interstitial O near the Al2O3/Al0.25Ga0.75N(0001) interface, 0.9 Å into the amorphous Al2O3 from interface 1, the Ga face, (0001), of Al0.25Ga0.75N against Al2O3, bonded to 3 Al at charge +1, bonded to 3 Al at charge -2; r2SCAN meta-GGA (remark: one site in one model; the defect moves or rebonds away from this site; the same calculation in HSE06 missed its lab check); trap energy ET − EV for the 0/-2 transition, with respect to the Al0.25Ga0.75N valence band 1.10 eV
N dangling bond backed by two Si and one Ga, with the N replaced by O, near the Si3N4/polar Al0.25Ga0.75N interfaces, 1.4 Å inside a-Si3N4, from interface 1, the metal face (0001) of Al0.25Ga0.75N against Si3N4; TASK (remark: one site in one model; the defect moves or rebonds away from this site; its depth differs with its charge; the same calculation in HSE06 missed its lab check); trap energy ET − EV for the 0/-2 transition, with respect to the Al0.25Ga0.75N valence band 3.50 eV
Al replacing Si near the interface of SiO2 on the polar Al0.25Ga0.75N surfaces, depth 1.3 Å in a-SiO2 from interface 2 with the N face (000-1) of Al0.25Ga0.75N, site with 1 N and 3 O neighbours; TASK (remark: one site in one model; one charge is only metastable; the same calculation in HSE06 missed its lab check); trap energy ET − EV for the 0/-1 transition, with respect to the Al0.25Ga0.75N valence band -0.09 eV